Calculated properties

formula  case  method  remark  result
a bilayer of ZrSSe (S-Zr-Se from the bottom) on GaSe sliding from AbbA BcA to AbbA CaB stacking  sites lettered from the bottom, anions in capitals, strained to a common lattice  optB86b-vdW  not checked against measurements; sensitive to the choice of valence shells  interlayer binding energy (in AbbA BcA stacking) 20.25 meV/Å²; interlayer sliding barrier from the AbbA BcA stacking 21.21 meV per unit cell; sliding barrier per area (out of AbbA BcA stacking) 1.750 meV/Å²; sliding barrier starting from the AbbA CaB stacking configuration 6.18 meV per unit cell; peak interlayer shear stress (out of AbbA BcA stacking) 344 MPa
reaction NiCp(NO)(g) + SiH4(g) → NiSi(s) + 4/5 CpH(g) + CO(g) + 3/5 H2(g) + NH3(g)  -  CCSD(T) with measured sublimation enthalpies and rev-vdW-DF2's formation energy of the solid  -  Δ$_r$H(298 K) -3.35 eV